First-principles data

* BaAl2HfO6 (space group P4/mmm): revPBE calculated band gap 2.13 eV
* hexagonal BaO₃Ti (space group P6₃/mmc, hexagonal), (0001)-plane biaxial strain: -2%: DFT (PBEsol) calculated band gap 1.83 eV; vs observed: unstrained BaO3Ti (perovskite, P4mm): band gap = 3.3 eV (approximate)
* bismuth chloride BiCl₃, 2D sheet: hybrid DFT (HSE06) calculated band gap 4.32 eV
* magnesium lead oxide MgPbO₂ (space group P4/nmm, tetragonal), +1.6% axial strain in the [001] direction: GW (G0W0@PBE) calculated band gap 2.78 eV